Computed values

EAM (force field) predicts that the (1 0 0) facet of TaPd$_8$ (I4/mmm) (16.5 Å film) has a surface energy σ of 1.6 J/m2.
PET-OMat-S (machine-learned potential) gives the (3 1 1) facet of cubic Mg$_2$Si (5.7 Å film) a surface energy σ of 1.1 J/m2.
DFT-PBEsol predicts that the (1 0 0) facet of Hg$_5$S$_2$Se$_2$Te (I$\bar{4}$m2) (6.5 Å film) has a surface energy σ of 0.2 J/m2.
r²SCAN+SOC predicts that the (1 0 0) facet of SrPdSi$_3$ (I4mm) (8.5 Å film) (remark: doubtful: it includes the strain energy of another functional's geometry) has a surface energy σ of 0.9 J/m2.
PET-OMat-S (machine-learned potential) predicts that the (10$\bar{1}$0) facet of PtTe (P6$_3$/mmc) (11.0 Å film) has a surface energy σ of 0.3 J/m2.
PET-OMat-S (machine-learned potential) predicts that the (10$\bar{1}$1) facet of V$_5$Co$_8$ (R$\bar{3}$m) (7.8 Å film) has a surface energy σ of 2.6 J/m2.
PET-MAD-S 1.6 (machine-learned potential) gives the (0 0 1) facet of Ir$_2$Rh (I4$_1$/amd) (17.2 Å film) a surface energy σ of 2.8 J/m2.
DFT-PBEsol predicts that the (1 1 0) facet of Ga (Cmcm) (13.1 Å film) has a surface energy σ of 0.6 J/m2. Measurements on Ga (Cmce) find a mean surface energy of 0.767 J/m² (283 to 293 K).
PET-OMAD-S (machine-learned potential) gives the (1 0 0) facet of In$_2$GaTe$_2$Se (Imm2) (4.2 Å film) a surface energy σ of 0.3 J/m2.
DFT-HSE06 predicts that the (1 1 0) facet of LuCrO$_4$ (I4$_1$/amd) (7.4 Å film) (remark: doubtful: it includes the strain energy of another functional's geometry) has a surface energy σ of 0.8 J/m2.
revTPSS gives the (11$\bar{2}$0) facet of wurtzite AlP (P6$_3$mc) (15.4 Å film) (remark: doubtful: it includes the strain energy of another functional's geometry) a surface energy σ of 0.8 J/m2.
DFT-HSE06 predicts that the (101) surface of RhNi4 (I4/m) (9.0 Å film) (remark: doubtful: it includes the strain energy of another functional's geometry) has a surface energy σ of 1.6 J/m2.
HSEsol gives the (11-20) surface of CsAgSnCl6 (P312) (10.2 Å film) (remark: doubtful: it includes the strain energy of another functional's geometry) a surface energy σ of 0.2 J/m2.
SevenNet-l3i5 (machine-learned potential) predicts that the (1 0 0) facet of InBi$_3$Te$_4$ (I4/mmm) (9.6 Å film) has a surface energy σ of 0.1 J/m2.
DFT-r2SCAN predicts that the (11$\bar{2}$0) facet of Ta$_4$AuC$_2$As (P$\bar{6}$m2) (4.8 Å film) has a surface energy σ of 2.4 J/m2.
DFT-r2SCAN gives the (1 0 0) facet of NaAgF$_2$ (C2/m) (5.4 Å film) a surface energy σ of 0.3 J/m2.
PET-OMat-S (machine-learned potential) gives the (010) surface of Mn6Ga5Al (Cmmm) (17.1 Å film) a surface energy σ of 1.3 J/m2.
DFT-HSE06 predicts that the (110) surface of La5P4S (I4/mmm) (11.9 Å film) (remark: doubtful: it includes the strain energy of another functional's geometry) has a surface energy σ of 0.6 J/m2.
BEEF-vdW gives the (0 1 0) facet of UAg$_2$Tl$_2$Se$_4$ (C2/m) (8.3 Å film) (remark: doubtful: it includes the strain energy of another functional's geometry) a surface energy σ of 0.5 J/m2.
DFT-PBEsol gives a hexagonal Mo3 Rb1 Se3(0001) slab (P6₃/m) (t_film = 11.2 Å) a surface energy σ of 0.9 J/m2.
HISS gives the (101) surface of Nb3Pd2 (I4/mmm) (5.5 Å film) (remark: doubtful: it includes the strain energy of another functional's geometry) a surface energy σ of 2.3 J/m2.
PBEsol+D3 predicts that the (11-20) surface of KLi2AsBr6 (R-3) (10.0 Å film) (remark: doubtful: it includes the strain energy of another functional's geometry) has a surface energy σ of 0.3 J/m2.
DFT-HSE06 predicts that the (0 0 1) facet of Sc$_2$ZnN (Cmcm) (6.6 Å film) (remark: doubtful: it includes the strain energy of another functional's geometry) has a surface energy σ of 1.4 J/m2.
DFT-r2SCAN predicts that the (11$\bar{2}$0) facet of HfTiN$_2$ (R$\bar{3}$m) (7.7 Å film) has a surface energy σ of 3.0 J/m2.